DFT results

[DFT (PBEsol)] In₃GaNSb₃ (space group Pm, #6): density of states within about 0.2 eV of the Fermi level = 0.153 states/eV per atom